DFT results

(101̄0)-oriented ScLa₂ surface (R32), 5.3 Å thick film by DFT-PBEsol -> surface energy γ 1.0 J m-2
(010)-oriented Zn₅Pd surface (Cmmm), 5.8 Å thick film by AM05 (remark: doubtful: it includes the strain energy of another functional's geometry) -> surface energy γ 1.8 J m-2
Ag2Cr2SnS6 (C2/m), (110) surface, 10.3 Å film by DFT-r2SCAN -> surface energy γ 0.7 J m-2
MnFeGe (Pmmn), (010) surface, 3.8 Å film by DFT-r2SCAN -> surface energy γ 1.6 J m-2